{"compound": "ordered SrMg2Sn0.5Ge1.5", "space_group": "C222", "system": "Na replacing Sr, 1 out of 6", "method": "DFT-r2SCAN", "density of electronic states g(E) within roughly 0.4 eV on either side of the Fermi level [states/eV per atom]": 0.248}
{"compound": "PdSrPO5", "space_group": "C2/c", "method": "DFT-r2SCAN", "unit cell dimension a [angstrom]": 6.451, "lattice parameter b [angstrom]": 10.46, "lattice constant c [angstrom]": 6.744}
{"compound": "Ti-Ni-Al compound TiNiAl2", "space_group": "P4/mmm", "method": "vdW-DF3-opt2", "density of electronic states g(E) within roughly 0.4 eV on either side of the Fermi level [states/eV per atom]": 0.565}
{"compound": "rock-salt MnN", "space_group": "Fm-3m", "system": "Pb substituting for Mn, 1 in 16", "method": "DFT-HSE06", "remark": "not the ground state; doubtful", "net μ_spin per cell [μ_B]": 61}
{"compound": "La4SbP2Se", "space_group": "P2/m", "method": "MS-PBEl", "density of electronic states g(E) within roughly 0.4 eV on either side of the Fermi level [states/eV per atom]": 0.305}
{"compound": "HfRuGa5", "space_group": "P4/mmm", "system": "Sc substituting for Hf, 1 in 4", "method": "DFT-PBEsol", "energy of substitution [eV]": -0.69}
{"compound": "Y-Ru-Sn compound YRu4Sn6", "space_group": "I-42m", "system": "(001) facet, d_slab = 4.9 Å", "method": "DFT-r2SCAN", "E_vac − EF [eV]": 4.60}
{"compound": "YbCeSe3", "space_group": "Cmcm", "system": "(110) surface, 7.6 Å film", "method": "DFT-r2SCAN", "remark": "doubtful: it includes the strain energy of another functional's geometry", "surface energy γ [J/m2]": 0.76}
{"compound": "Au-In compound Au5In", "space_group": "R32", "system": "Pb replacing In, 1 out of 4", "method": "DFT-HSE06", "remark": "doubtful", "density of electronic states g(E) within roughly 0.4 eV on either side of the Fermi level [states/eV per atom]": 0.263}
{"compound": "ordered Hf0.5Ti0.5Te1.25S0.25Se0.5", "space_group": "P1", "method": "rev-vdW-DF2", "calculated band gap [eV]": 0.00}
{"compound": "Sr-Mg-La-In compound SrMgLaIn", "space_group": "P4mm", "method": "DFT-HSE06", "density of electronic states g(E) within roughly 0.2 eV on either side of the Fermi level [states/eV per atom]": 0.547, "mean magnitude of the group velocity on the Fermi surface [10⁵ m/s]": 3.998}
{"compound": "Ti6Sn2O", "space_group": "Fm-3m", "method": "SevenNet-l3i5 (machine-learned potential)", "remark": "doubtful: the cell is unstable against strain in DFT", "incompressibility [GPa]": 125}
{"compound": "Mo-Pt-Ga compound Mo6PtGa", "space_group": "Pm-3", "system": "neutral Pt vacancy, 32-site supercell", "method": "r2SCAN-L", "density of electronic states g(E) within roughly 0.4 eV on either side of the Fermi level [states/eV per atom]": 0.783}
{"compound": "TlSbF6", "space_group": "C2/m", "system": "(100) facet, d_slab = 11.4 Å", "method": "HSE12s", "calculated band gap [eV]": 5.27}
{"compound": "ordered NbWS2.5Se1.5", "space_group": "P1", "system": "Br replacing Se (site 1 of 3), 1 out of 6", "method": "optB88-vdW", "density of electronic states g(E) within roughly 0.4 eV on either side of the Fermi level [states/eV per atom]": 0.398}
{"compound": "BaIrAlO6", "space_group": "P312", "method": "MACE-MPA-0+D3(BJ) (machine-learned potential)", "isotropic shear modulus μ (Hill approximation) [GPa]": 36.02, "Hill-averaged Young's modulus [GPa]": 95.54, "C11 [GPa]": 165.9, "C12 [GPa]": 82.08, "C13 [GPa]": 59.88, "C33 [GPa]": 113.0}